First-principles data

## the second transition state in the aqueous cleavage of the Ge-H bond of GeH(GeH3)2-H (a cluster model of germanium) by NH3, 3 further explicit waters, etchant at 1 mol/L, direct path with no adduct; at this point: 2 H transfers
B3LYP-D4/C-PCM results
d(Ge–H) for the bond to the leaving group: 3.768 angstrom
magnitude of the imaginary vibrational frequency: 1359 cm-1

## aqueous oxidation of the Si-C bond of Si(OH)3-CH2SiH3 (a cluster model of SiC or SiCO) by H2O2 with F⁻, +3 explicit H2O, [preassociated etchant] = 1 M, stepwise oxidation
ωB97M-V/SMD//B3LYP-D4 results
remark: this method missed its lab check; the change with temperature is unreliable
ΔG‡ at 80 °C (maximum rise in G from the reactants or any prior minimum): 168.1 kJ/mol
log10 k (Eyring, per bond, k in s⁻¹, 80 °C, 1 M preassociated etchant): -12.0

## gas-phase negative ion formation via e⁻ + ZrHCl₂ → ZrHCl⁻ + Cl
CCSD(T)//ωB97X-D3(BJ) results
remark: not checked against measurements
E_th (thermochemical, 0 K): 4.17 eV

## anatase TiO₂ co-doped with 1 Al and 1 Sb on Ti sites per 8 formula units, most stable configuration found, cell and ions fully relaxed, P-42m symmetry
r²SCAN+rVV10 results
remark: not checked against measurements
mean distance between titanium and its coordinating neighbours: 1.945 angstrom
CN_eff(Ti): 5.9
mean distance between aluminum and its coordinating neighbours: 1.903 angstrom
CN_eff(Al): 6
mean distance between antimony and its coordinating neighbours: 1.972 angstrom
CN_eff(Sb): 6

## CH₃NCH₂CHN(CH₂)CH₃* → CH₃NCH₂CH* + CH₃NCH₂* on Ni/Si-terminated NiSi(111)
r²SCAN+rVV10//rev-vdW-DF2 results
remark: not checked against measurements
Δ_rE for separately adsorbed species: -1.58 eV

## Al-decorated Σ5 (210)[001] symmetric tilt grain boundary in bcc Mo, substitutional (Mo replaced), solute loading 1.13 atoms per nm²
PBEsol + Landauer transport results
remark: the same calculation in r2SCAN missed its lab check on pure metals' clean boundaries; may not be converged
solute contribution to the specific grain boundary resistance: 0.007 fΩ m²
Sharvin-corrected specific resistance: 0.914 fΩ m²
average reflection probability R: 53.4 %
Landauer conductance per unit cross-sectional area: 0.5838 ×10¹⁵ S/m²

## bare α-Al2O3(0001), ordered monolayer of the alcohol C18H38O (R-OH → RO* + H*, R = octadecyl, H* on a surface anion)
rev-vdW-DF2 results
remark: not checked against measurements; a small difference, which magnifies errors
grafting energy per additional molecule between grafting densities of 2.56 and 3.41 nm⁻² (negative = favourable): -3.2 eV
grafting energy per additional molecule between grafting densities of 3.41 and 5.11 nm⁻² (negative = favourable): -2.6 eV

## epsilon-Au₃In, DFT-r2SCAN optimised structure, a_0 < c_0 < b_0
HSE06 + Boltzmann transport with a constant relaxation time results
remark: the same calculation in r2SCAN missed its lab check on Hall coefficients for a constant mean free path; the mean Hall coefficient's sign depends on the scattering that is assumed
ordinary Hall coefficient for B ∥ a and ω_cτ ≪ 1 at 295 K (R_H < 0 for electrons): -0.075 ×10⁻¹⁰ m³/C
low-field ordinary Hall constant at 295 K for a field applied along the b direction (positive if hole-like): 0.012 ×10⁻¹⁰ m³/C
low-field ordinary Hall coeff. (295 K, B ∥ c, n-type negative): 0.218 ×10⁻¹⁰ m³/C
ordinary ⟨R_H⟩ (295 K, B → 0, orientation average): 0.051 ×10⁻¹⁰ m³/C